Calculated properties

DFT-LDA predicts that AgPt$_{8}$ (I4/mmm) has a density of electronic states g(E) within roughly 0.2 eV on either side of the Fermi level of 1.471 states/eV per atom. HSE predicts that B$_{4}$PNSb$_{2}$ (R3m) has a density of electronic states g(E) within roughly 0.2 eV on either side of the Fermi level of 0.057 states/eV per atom. OFR2 predicts that TaTi2SiC4 (P3m1) (-2.4% uniaxial strain along [0001]) has a density of electronic states g(E) within roughly 0.2 eV on either side of the Fermi level of 0.257 states/eV per atom, a strain energy per atom of 4.761 meV atom⁻¹ and a σ (uniaxial, tension positive) of -4.611 GPa. DFT-LDA predicts that Ga$_{2}$AuZr (P4/mmm) has a density of electronic states g(E) within roughly 0.2 eV on either side of the Fermi level of 0.353 states/eV per atom and an average Fermi velocity of 6.467 10⁵ m/s. optB88-vdW gives 4H-Ag (P6$_{3}$/mmc) (+2% biaxial strain in the (0001) plane, other dimensions held) a density of electronic states g(E) within roughly 0.2 eV on either side of the Fermi level of 0.279 states/eV per atom, an average Fermi velocity of 13.84 10⁵ m/s and an avg. in-plane stress (+ = tension) of 4.481 GPa. HSEsol+SOC predicts that Zn$_{3}$PdCa$_{2}$ (R$\bar{3}$m) has a density of electronic states g(E) within roughly 0.2 eV on either side of the Fermi level of 0.480 states/eV per atom. r²SCAN gives Hg$_{5}$SSe$_{4}$ (I4/mmm) a density of electronic states g(E) within roughly 0.2 eV on either side of the Fermi level of 0.465 states/eV per atom. mBEEF predicts that VZrCN (I41md) has a density of electronic states g(E) within roughly 0.2 eV on either side of the Fermi level of 0.561 states/eV per atom. BEEF-vdW gives Zr2Hf2CoIrSi4 (C222) (on the lattice of Zr2Ta2CoIrSi4) a density of electronic states g(E) within roughly 0.2 eV on either side of the Fermi level of 0.618 states/eV per atom, a spin polarization around the Fermi energy of -7.09 % and a largest on-site spin moment of 0.877 μ_B. GGA-PBEsol predicts that WB2 (R-3m) has a density of electronic states g(E) within roughly 0.2 eV on either side of the Fermi level of 0.295 states/eV per atom. GGA-PBEsol gives AlCuW$_{2}$ (Pmmm) a density of electronic states g(E) within roughly 0.2 eV on either side of the Fermi level of 0.473 states/eV per atom, an unscreened plasma energy averaged over polarisation directions of 5.643 eV and a direction-averaged ρλ of 9.892 10⁻¹⁶ Ω m². HSE predicts that In$_{3}$P$_{2}$As (P$\bar{3}$m1) has a density of electronic states g(E) within roughly 0.2 eV on either side of the Fermi level of 0.371 states/eV per atom. HISS gives tetragonal LuCoIrGe₂ (I4̄m2, no. 119) a density of electronic states g(E) within roughly 0.2 eV on either side of the Fermi level of 0.198 states/eV per atom. r2SCAN+SOC predicts that Ir$_{4}$Ti$_{3}$HfY$_{2}$ (C222) (+1.6% uniaxial strain along [100], other dimensions held) has a density of electronic states g(E) within roughly 0.2 eV on either side of the Fermi level of 0.900 states/eV per atom, a strain energy per atom of 3.267 meV atom⁻¹ and a σ (uniaxial, tension positive) of 3.304 GPa. r2SCAN+rVV10 predicts that Al$_{3}$Rh$_{2}$ (P$\bar{3}$m1) (on the lattice of Pt2Al3) has a density of electronic states g(E) within roughly 0.2 eV on either side of the Fermi level of 0.565 states/eV per atom. LDA (VWN) gives In$_{4}$Rh$_{3}$ (Cmmm) a density of electronic states g(E) within roughly 0.2 eV on either side of the Fermi level of 0.491 states/eV per atom. GGA-PBEsol predicts that Al$_{3}$BN$_{2}$As$_{2}$ (Cm) has a density of electronic states g(E) within roughly 0.2 eV on either side of the Fermi level of 0.058 states/eV per atom. r2SCAN+D3(BJ) predicts that PdNb$_{5}$ (Cmmm) (+2% biaxial strain in the (010) plane) has a density of electronic states g(E) within roughly 0.2 eV on either side of the Fermi level of 0.830 states/eV per atom, a strain energy per atom of 10.96 meV atom⁻¹ and an avg. in-plane stress (+ = tension) of 5.008 GPa. r²SCAN predicts that ZrAuGe2 (P4/nmm) (on the lattice of ZrCuGe2) has a density of electronic states g(E) within roughly 0.2 eV on either side of the Fermi level of 0.369 states/eV per atom. vdW-DF2 predicts that Ir2PtNiAl2 (P4mm) has a density of electronic states g(E) within roughly 0.2 eV on either side of the Fermi level of 0.787 states/eV per atom. r²SCAN gives AlAu (Pm$\bar{3}$m) a density of electronic states g(E) within roughly 0.2 eV on either side of the Fermi level of 0.321 states/eV per atom and an average Fermi velocity of 11.20 10⁵ m/s. rev-vdW-DF2 gives Zr$_{3}$Sc (Pmm2) (on the lattice of YZr3) (remark: doubtful: the average over energy may be far from the value at the Fermi level itself, and can even change the other way) a density of electronic states g(E) within roughly 0.2 eV on either side of the Fermi level of 1.005 states/eV per atom and an average Fermi velocity of 2.359 10⁵ m/s. WC gives A15 Nb$_{3}$Ge (+1.5% uniaxial strain along [001]) a density of electronic states g(E) within roughly 0.2 eV on either side of the Fermi level of 1.324 states/eV per atom and a σ (uniaxial, tension positive) of 2.579 GPa. optB88-vdW gives Mo5Pt3 (Cmmm) a density of electronic states g(E) within roughly 0.2 eV on either side of the Fermi level of 0.778 states/eV per atom. TPSS predicts that InCu$_{2}$Au (P4/mmm) has a density of electronic states g(E) within roughly 0.2 eV on either side of the Fermi level of 0.276 states/eV per atom. GGA-PBEsol gives Cu$_{2}$Mg$_{3}$Sr (P6/mmm) a density of electronic states g(E) within roughly 0.2 eV on either side of the Fermi level of 0.566 states/eV per atom, a shear modulus (VRH average) of 22.03 GPa, a Hill-averaged Young's modulus of 56.79 GPa, a single-crystal elastic constant C11 of 62.92 GPa, a single-crystal elastic constant C12 of 30.60 GPa and a single-crystal elastic constant C13 of 33.12 GPa. GGA-PBEsol gives Co$_{3}$V$_{2}$ (I4/mmm) (at 8 GPa) a density of electronic states g(E) within roughly 0.2 eV on either side of the Fermi level of 0.953 states/eV per atom, a spin polarization around the Fermi energy of -18.54 % and a largest on-site spin moment of 1.097 μ_B. optB88-vdW predicts that In$_{2}$Ni$_{4}$Co$_{2}$BC (I4/mmm) has a density of electronic states g(E) within roughly 0.2 eV on either side of the Fermi level of 0.696 states/eV per atom, a spin polarization around the Fermi energy of -4.49 % and a largest on-site spin moment of 0.441 μ_B. HSE gives Al$_{2}$CoLaAg (P4/mmm) a density of electronic states g(E) within roughly 0.2 eV on either side of the Fermi level of 0.477 states/eV per atom. r²SCAN gives Mn$_{5}$Si (Cmmm) (remark: doubtful) a density of electronic states g(E) within roughly 0.2 eV on either side of the Fermi level of 0.775 states/eV per atom, a spin polarization around the Fermi energy of 22.40 % and a largest on-site spin moment of 2.281 μ_B. SCAN gives AlCuPt$_{2}$ (I4/mmm) a density of electronic states g(E) within roughly 0.2 eV on either side of the Fermi level of 0.237 states/eV per atom and an average Fermi velocity of 10.12 10⁵ m/s. GGA-PBEsol predicts that CGe$_{2}$Si$_{2}$ (R3m) has a density of electronic states g(E) within roughly 0.2 eV on either side of the Fermi level of 0.168 states/eV per atom.